Calculated properties

| formula | space group | system | theory | remark | result |
|---|---|---|---|---|---|
| β-Si3N4(0001) with 6.0 NH2 and 6.0 NH per nm² | - | Si atom (in I3Si; bonded to 3 I, and to N of the surface) of the adsorbed product of the step N-H* + SiI4 → N-SiI3* + HI, coverage 0.67 per nm² | r2SCAN ΔSCF on r2SCAN+rVV10 geometries | not checked against measurements; the product may have lower forms | core-level Si 2p3/2 binding-energy shift (relative to Si bonded to 4 I in gaseous SiI4) -2.15 eV; initial-state part of the Si 2p3/2 shift (relative to Si bonded to 4 I in gaseous SiI4) -1.44 eV; final-state (screening) part of the Si 2p3/2 shift (relative to Si bonded to 4 I in gaseous SiI4) -0.71 eV |
| niobium nitride Nb4N3 | I4/mmm | lanthanum on the niobium site, most favorable crystallographically distinct site | DFT-r2SCAN | - | Bader charge of La 1.38 e; magnetic moment of La 0 μB; relaxation volume 11.9 Å³; shortest La-N distance 2.38 Å; shortest La-Nb distance 3.07 Å |